First-principles data

* vanadium cobalt nickel silicide (VCo2NiSi2) (P21/m): LAK density of states within about 0.4 eV of the Fermi level 0.750 states/eV per atom